First-principles data

[InCl3(OH)(H2O)2]- (solvent: water), distorted octahedral singlet complex | B3LYP-D4/C-PCM with no outer waters | shortest bond distance d(In–Cl): 2.489 Å | longest In–Cl bond length: 2.509 Å | bond length R(In–OH): 2.098 Å | min. In–water bond length: 2.400 Å | longest In–water bond distance: 2.420 Å